Crystal & Space group & Case & Functional & Remark & Result \\
\hline
amorphous oxide with a metal composition of In:Ga:Zn = 1:1:4 & - & O atom (neighbours Ga at 1.88 Å (which has 5 O), Zn at 1.93 Å (4 O), In at 2.06 Å (5 O)), defect-free, quenched sample 1 & LAK ΔSCF on r2SCAN geometries & not checked against measurements; a learned potential made the glass & oxygen 1s core-level binding energy minus its mean value in the film without defects -0.25 eV \\
amorphous InGaZn4O7 with an amorphous Al2O3 overlayer & - & O atom (bonded to 2 Al at 1.81 to 1.92 Å and 2 Zn at 1.99 to 2.08 Å; 3.0 Å from the defect's centre; 0.2 Å into the amorphous Al2O3 from the interface) at C on O's site with added H (charge -1; 1.6 Å into the amorphous InGaZn4O7 from the interface) in a stack & PBEsol ΔSCF on HSE06 geometries & atoms' shifts narrowly missed their lab check; one small model of the interface; a lower structure may be missing; includes this model's interface dipole & O 1s CLS vs. mean BE inside defect-free a-InGaZn4O7 0.02 eV; initial-state contribution to the O 1s core-level shift relative to the mean line position inside defect-free amorphous InGaZn4O7 -0.75 eV; final-state shift ΔE_FS(O 1s) vs. the mean line inside a-InGaZn4O7 without the defect 0.77 eV \\
low-density a-InGaZnO4 model with ρ = 5.53 g·cm⁻³ & - & O atom (neighbours Ga at 1.91 Å (which has 5 O), Zn at 2.01 Å (4 O), Zn at 2.03 Å (4 O), Zn at 2.19 Å (5 O)), defect-free, quenched sample 5 & r2SCAN ΔSCF & not checked against measurements; a learned potential made the glass & oxygen 1s core-level binding energy minus its mean value in the film without defects 0.10 eV \\
amorphous oxide with a metal composition of In:Ga:Zn = 4:1:1 & - & O atom (neighbours Ga at 1.87 Å (which has 5 O), In at 2.10 Å (6 O), In at 2.10 Å (5 O); 2.39 Å from the defect) at an O vacancy (charge +2; the missing O was bonded to 3 In and 1 Zn; nearest metals In at 2.4 Å, In at 2.4 Å, In at 2.5 Å, Zn at 2.5 Å and Zn at 3.2 Å) & HSE06 ΔSCF on r2SCAN geometries & not checked against measurements; a learned potential made the glass; without the cell's charged background, about 0.2 eV higher per unit of positive charge & oxygen 1s core-level binding energy minus its mean value in the film without defects 0.63 eV \\
amorphous In-Zn mixed oxide with a molar In-to-Zn ratio of 1:3 & - & O atom (neighbours Zn at 1.97 Å (which has 4 O), Zn at 2.01 Å (4 O), Zn at 2.01 Å (4 O), Zn at 2.07 Å (4 O); 2.76 Å from the defect) at interstitial H (charge -1; as H on metal; nearest metals Zn at 1.6 Å, Zn at 1.9 Å, In at 2.7 Å, Zn at 2.9 Å and Zn at 2.9 Å) & HSE06 ΔSCF on r2SCAN geometries & not checked against measurements; a learned potential made the glass; usually not the lowest form at this charge; includes a lasting rearrangement of the glass; without the cell's charged background, about 0.2 eV higher per unit of positive charge & oxygen 1s core-level binding energy minus its mean value in the film without defects -0.48 eV \\
amorphous oxide with a metal composition of In:Ga:Zn = 1:3:6 & - & O atom (neighbours Ga at 1.80 Å (which has 4 O), Ga at 1.85 Å (4 O), Zn at 2.06 Å (4 O); 3.22 Å from the defect) at an O vacancy (charge +2; the missing O was bonded to 2 Ga and 1 Zn; nearest metals Ga at 1.8 Å, Zn at 2.0 Å, Ga at 2.7 Å, Zn at 3.0 Å and Zn at 3.5 Å) & r2SCAN ΔSCF & not checked against measurements; a learned potential made the glass; includes a lasting rearrangement of the glass; without the cell's charged background, about 0.2 eV higher per unit of positive charge & oxygen 1s core-level binding energy minus its mean value in the film without defects 0.05 eV \\
amorphous In-Ga mixed oxide with a molar In-to-Ga ratio of 3:1 & - & O atom (neighbours In at 2.04 Å (which has 5 O), In at 2.13 Å (6 O), In at 2.14 Å (6 O), Ga at 2.34 Å (4 O); 2.54 Å from the defect) at an O vacancy holding two H (charge 0; as two H on metals; the missing O was bonded to 1 In and 2 Ga; nearest metals Ga at 1.9 Å, Ga at 2.0 Å, In at 2.3 Å, In at 3.2 Å and Ga at 3.2 Å) & r2SCAN ΔSCF & not checked against measurements; a learned potential made the glass & oxygen 1s core-level binding energy minus its mean value in the film without defects -0.12 eV \\
amorphous In-Zn mixed oxide with a molar In-to-Zn ratio of 1:5 & - & O atom (neighbours In at 2.10 Å (which has 5 O), Zn at 2.12 Å (4 O), In at 2.15 Å (6 O), In at 2.18 Å (5 O); 2.73 Å from the defect) at interstitial H (charge -1; as H on metal; nearest metals Zn at 1.7 Å, Zn at 1.9 Å, In at 2.5 Å, Zn at 2.6 Å and Zn at 2.7 Å) & HSE06 ΔSCF on r2SCAN geometries & not checked against measurements; a learned potential made the glass; usually not the lowest form at this charge; without the cell's charged background, about 0.2 eV higher per unit of positive charge & oxygen 1s core-level binding energy minus its mean value in the film without defects 0.41 eV \\
Si0.5Ge0.5(100) with all dimers as OH–Si–Ge–H, alternating in orientation along the row & - & O atom (in CO2; bonded to C; accepting an H bond from O) of reacted CO2 (inserted into a surface Ge-Si bond), coverage 0.82 per nm² & r2SCAN ΔSCF on r2SCAN+rVV10 geometries & not checked against measurements; one random arrangement of the alloy; other products may be lower; less sure, as electrons probably drifted into a level that the hole pulls down & O 1s core-level shift (CLS) from the line of O bound to C in gas-phase CO2 -5.53 eV; O 1s final-state shift (screening part only) vs. C-bonded O in CO2(g) -3.53 eV \\
amorphous Al2O3 on amorphous InGa3Zn2O8 & - & O atom (bonded to 1 H at 0.99 Å, 1 Ga at 1.96 Å, 1 Zn at 2.24 Å and 1 In at 2.47 Å; bonded to the added H; 4.0 Å into the amorphous InGa3Zn2O8 from the interface) at W on Ga's site with added H (charge +4; 2.8 Å into the amorphous InGa3Zn2O8 from the interface) in a stack & r2SCAN ΔSCF on HSE06 geometries & atoms' shifts narrowly missed their lab check; one small model of the interface; includes a wider rearrangement of the stack; a lower structure may be missing & O 1s CLS vs. mean BE inside defect-free a-InGa3Zn2O8 1.78 eV \\
amorphous oxide with a metal composition of In:Ga:Zn = 1:2:1 & - & O atom (neighbours Ga at 1.80 Å (which has 4 O), In at 2.05 Å (6 O), In at 2.26 Å (5 O)), defect-free, quenched sample 4 & r2SCAN ΔSCF & not checked against measurements; a learned potential made the glass & oxygen 1s core-level binding energy minus its mean value in the film without defects -0.43 eV \\
amorphous oxide with a metal composition of In:Ga:Zn = 1:3:2 & - & O atom (neighbours Ga at 1.92 Å (which has 4 O), Ga at 1.93 Å (4 O), In at 2.14 Å (5 O); 2.51 Å from the defect) at an O vacancy (charge +2; the missing O was bonded to 1 In and 3 Ga; nearest metals Ga at 2.2 Å, In at 2.3 Å, Ga at 2.5 Å, Ga at 2.6 Å and Ga at 3.0 Å) & r2SCAN ΔSCF & not checked against measurements; a learned potential made the glass; without the cell's charged background, about 0.2 eV higher per unit of positive charge & oxygen 1s core-level binding energy minus its mean value in the film without defects 0.65 eV \\
amorphous Ga-Zn oxide (Ga:Zn = 2:1) & - & O atom (of a hydroxyl; neighbours Ga at 1.94 Å (which has 5 O), Ga at 2.01 Å (5 O); H at 0.983 Å; 0.98 Å from the defect) at interstitial H (charge +1; as a hydroxyl; nearest metals Ga at 2.4 Å, Ga at 2.5 Å, Zn at 2.8 Å, Zn at 2.9 Å and Zn at 3.3 Å) & HSE06 ΔSCF on r2SCAN geometries & a learned potential made the glass; includes a lasting rearrangement of the glass; without the cell's charged background, about 0.2 eV higher per unit of positive charge & oxygen 1s core-level binding energy minus its mean value in the film without defects 1.17 eV \\
(0001)-oriented β-Si3N4 with surface concentrations of 6.0 × 10¹⁴ NH2/cm² and 6.0 × 10¹⁴ NH/cm² & - & O atom (in C3H9HfO3; bonded to C and Hf; one of 3 alike) of the adsorbed product of the step N-H* + Hf(OMe)4 → N-Hf(OMe)3* + MeOH, coverage 0.67 per nm² & HSE06 ΔSCF on r2SCAN+rVV10 geometries & not checked against measurements; the product may have lower forms & binding-energy shift ΔE_b of the O 1s photoemission peak, with O attached to C and Hf in gaseous hafnium(IV) methoxide as the reference -2.48 eV \\
amorphous oxide with a metal composition of In:Ga:Zn = 5:1:3 & - & O atom (of a hydroxyl; neighbours Zn at 2.00 Å (which has 3 O), Zn at 2.11 Å (4 O), Zn at 2.16 Å (5 O); H at 0.991 Å; 0.99 Å from the defect) at interstitial H (charge -1; as a hydroxyl; nearest metals Zn at 2.3 Å, Zn at 2.6 Å, Zn at 2.6 Å, In at 2.7 Å and Ga at 3.0 Å) & HSE06 ΔSCF on r2SCAN geometries & a learned potential made the glass; it may ionize in a larger cell; metals trap two of the electrons, and in HSE06 such forms are almost never as stable as charge +1; without the cell's charged background, about 0.2 eV higher per unit of positive charge & oxygen 1s core-level binding energy minus its mean value in the film without defects 0.89 eV \\
amorphous Ga-Zn oxide (Ga:Zn = 1:2) & - & O atom (neighbours Zn at 1.94 Å (which has 4 O), Zn at 2.03 Å (4 O), Ga at 2.08 Å (5 O), Zn at 2.17 Å (4 O); 3.08 Å from the defect) at an O vacancy holding one H (charge +1; as H on metal; the missing O was bonded to 2 Ga and 2 Zn; nearest metals Ga at 1.7 Å, Zn at 2.5 Å, Zn at 2.7 Å, Zn at 3.4 Å and Ga at 3.6 Å) & r2SCAN ΔSCF & not checked against measurements; a learned potential made the glass; includes a lasting rearrangement of the glass; without the cell's charged background, about 0.2 eV higher per unit of positive charge & oxygen 1s core-level binding energy minus its mean value in the film without defects 0.04 eV \\
SiO2-on-Si(001) system compressed by 1.5% along both in-plane axes & - & O atom (bonded to 2 Si at 1.61 to 1.63 Å with an angle of 166°; 1.6 Å from the defect's centre; 0.4 Å into the amorphous SiO2 from the interface) at a Si dangling bond (backed by two Si and one O) (charge 0; spin moment 1 μB; 0.8 Å into the Si from the interface) in a stack & r2SCAN ΔSCF on HSE06 geometries & atoms' shifts narrowly missed their lab check; one small model of the interface; the mean of any spin-split line & O 1s CLS vs. mean BE inside defect-free a-SiO2 -1.02 eV \\
cubic Y2O3 & #206 & defect pair of an O self-interstitial and an interstitial H atom (O(i)–H(i)), charge +1, atom: O with 1 H at 0.99 Å, 4 Y at 2.37 to 2.81 Å and 1 O at 2.72 Å, 1.0 Å from the defect & r2SCAN ΔSCF & such values missed their lab check & O 1s core-level shift relative to the perfect crystal 2.65 eV; initial-state term of ΔE_B(O 1s) (defective minus perfect crystal) 1.94 eV; final-state contribution to the O 1s core-level shift relative to the perfect crystal 0.71 eV \\
orthorhombic HfO2(100) on amorphous SiO2 & - & O atom (bonded to 2 Si at 1.60 to 1.63 Å with an angle of 138°; 2.0 Å into the amorphous SiO2 from the interface) in a stack & HSE06 ΔSCF & atoms' shifts narrowly missed their lab check; one small model of the interface; includes this model's interface dipole & O 1s photoelectron peak shift in binding energy, zeroed at the mean line within the orthorhombic HfO2 film 1.02 eV \\
amorphous InGaZnO4 with an amorphous HfO2 overlayer & - & O atom (bonded to 1 O at 1.48 Å and 3 Hf at 2.18 to 2.66 Å; 5.3 Å from the defect's centre; 4.0 Å into the amorphous HfO2 from the interface) at an O vacancy with added 2 F (charge +2; 0.9 Å into the amorphous HfO2 from the interface) in a stack & HSE06 ΔSCF & atoms' shifts narrowly missed their lab check; one small model of the interface; includes a wider rearrangement of the stack; atoms move off their sites & O 1s chemical shift relative to the same atom in the absence of the defect 3.02 eV \\
amorphous In-Ga-Zn oxide (In:Ga:Zn = 2:2:1) & - & O atom (neighbours Zn at 1.98 Å (which has 4 O), In at 2.11 Å (5 O), Zn at 2.12 Å (5 O), In at 2.27 Å (6 O)), defect-free, quenched sample 4 & LAK ΔSCF on r2SCAN geometries & not checked against measurements; a learned potential made the glass & oxygen 1s core-level binding energy minus its mean value in the film without defects -0.76 eV \\
amorphous SiO2 bearing 4.1 OH groups per square nanometer & - & O atom (in a molecule with no bond to the surface; bonded to H and C; donating an H bond to O) of intact adsorbed HCOOH, coverage 0.69 per nm² & r2SCAN ΔSCF on r2SCAN+rVV10 geometries & not checked against measurements; one small patch, and a learned potential made the glass; the surface is metastable, as it has a lower form & binding-energy shift ΔE_b of the O 1s photoemission peak, taking O attached to both H and C in gas-phase HCOOH as zero -0.69 eV; initial-state part of the O 1s shift (relative to O bonded to H and C in gaseous HCOOH) 0.46 eV; final-state (screening) part of the O 1s shift (relative to O bonded to H and C in gaseous HCOOH) -1.15 eV \\
amorphous In-Ga mixed oxide with a molar In-to-Ga ratio of 2:1 & - & O atom (of a hydroxyl; neighbours In at 2.11 Å (which has 5 O), In at 2.25 Å (5 O), In at 2.31 Å (6 O); H at 0.989 Å; 0.99 Å from the defect) at interstitial H (charge +1; as a hydroxyl; nearest metals In at 2.5 Å, In at 2.6 Å, Ga at 2.6 Å, In at 2.6 Å and In at 2.7 Å) & r2SCAN ΔSCF & a learned potential made the glass; without the cell's charged background, about 0.2 eV higher per unit of positive charge & oxygen 1s core-level binding energy minus its mean value in the film without defects 1.88 eV \\
metal-insulator-metal structure with Ru(0001) electrodes and an amorphous HfO2 dielectric & - & O atom (bonded to 2 Hf at 2.04 to 2.25 Å and 2 Ru at 2.17 to 2.21 Å; 1.7 Å into the amorphous HfO2 from the electrode's outer plane) in a stack & LAK ΔSCF on r2SCAN geometries & atoms' shifts narrowly missed their lab check; one small model of the interface; the stack has a lower, rebuilt form; the shift's zero is unsure by a few tenths of an eV & oxygen 1s binding energy minus its average over the amorphous HfO2 region 3 to 5.5 Å away from the metal -0.17 eV \\